Calculated properties

Formula	Symmetry	Method	Volume [Å3/atom]
Ga2InAs2Sb	#156	MACE-MPA-0 (machine-learned potential)	27.9